DD-PBE0 on HSE06 geometries gives vanadium at the lanthanum position in hexagonal lanthanum oxide (charge +1, spin 1/2, about Cs symmetry, nucleus: La with 7 O at 2.32 to 2.73 Å, 3.39 Å from the atom with the most spin) (remark: hardly checked against measurements for such a metal; the isotropic part lacks core polarization) an A_iso(¹³⁹La) of 43.6 MHz and a b(¹³⁹La) (A∥ = a_iso + 2b) of 2.18 MHz.